At the DFT-r2SCAN level, the (1 0 0) Lu2Si2O7 surface (P4_32_12) (outermost layer O (out of LuSiO2), subsurface half a plane of O, half a plane of O and LuSiO, from the bulk band edges) shows a CBM depth below vacuum of 2.59 eV.
According to DFT-HSE06, the (1 0 -1) Pb2(HF2)(PF6)F2 surface (P-1) (outermost layer 2 F, subsurface F, from the bulk band edges) has a CBM depth below vacuum of 2.00 eV.